When TiPtNiZn (I-4m2, No. 119) is calculated with RPA@r2SCAN, the E_f is -0.7 eV atom⁻¹.
When Al2CO (P-4m2, No. 115) is calculated with LDA (remark: doubtful: it includes the strain energy of another functional's geometry), the E_f is -1.4 eV atom⁻¹.